First-principles data

According to r2SCAN, NpMoC2 (space group #62) has a mean Bader basin volume (Np) of 16.4 Å³, a mean Bader basin volume (Mo) of 12.5 Å³ and a mean Bader basin volume (C) of 11.2 Å³.
According to r2SCAN, V3MnRu4 (space group #47) has a resistivity times mean free path along worst axis of 43.4 ×10⁻¹⁶ Ω m².
At the r²SCAN+U level, ScPuO5 (space group C2/c) shows a largest spin moment within a sphere of 1.09 μB and a best other order less best altermagnet of -1.1 meV per magnetic atom.
At the r2SCAN level, Na3Cr2USe6 (space group #12) shows an electrons per atom (filled shells, Cr 3d) of 4.7, a band centre from the Fermi level (filled shells, Cr 3d) of -2.97 eV, an electrons per atom (filled shells, U 6d) of 2.3, an electrons per atom (filled shells, U 5f) of 3.1, a band centre from the Fermi level (filled shells, U 5f) of -0.93 eV and an electrons per atom (filled shells, Se 4p) of 4.8.
At the HSE06 level, C18H4CuF10N2O4 (space group P-1) shows a sizes of the largest moments within atomic spheres (Cu) of 0.73 μB.
At the r2SCAN level, NdPd2As2 (space group #139) shows a resistivity times mean free path along worst axis of 20.9 ×10⁻¹⁶ Ω m².
At the r2SCAN level, La2PdGe3 (space group Imm2) shows a volume of 23.2 Å³/atom.
At the r2SCAN level, K2SrPa2O7 (space group I4/mmm) shows a nearest neighbours (Pa–O) of 2.02 Å, a nearest neighbours (K–O) of 2.61 Å and a nearest neighbours (Sr–O) of 2.88 Å.
According to r2SCAN, CaBi3O6 (space group #148) has a field gradient Vzz (Bi) of 25.5 ×10²¹ V/m², a field gradient's asymmetry (Bi) of 0.31, a quadrupole coupling size (Bi) of 261 MHz and a highest NQR line (Bi) of 43.1 MHz.
At the r2SCAN level, KCr5Se8 (space group #12) shows an electron density of states mass of 2.1 m_e, an effective density of conduction states at 300 K of 7.7e+19 per cm³, a distance to the next conduction band of its spin of 0.07 eV, a distance to the conduction bottom of the other spin of 0.68 eV, a hole mass of 1.3 m_e and a hole density of states mass of 1.9 m_e.
According to r2SCAN, Sr2NiPt3Si4 (space group #115) has an electrons per atom (filled shells, Ni 3d) of 8.9, a band centre from the Fermi level (filled shells, Ni 3d) of -1.95 eV, an electrons per atom (filled shells, Pt 5d) of 9.0, a band centre from the Fermi level (filled shells, Pt 5d) of -4.25 eV, an electrons per atom (filled shells, Si 3p) of 3.0 and a band centre from the Fermi level (filled shells, Si 3p) of -3.64 eV.
At the r2SCAN level, CaAlF5 (space group Immm) shows a mean electron mass of 0.62 m_e.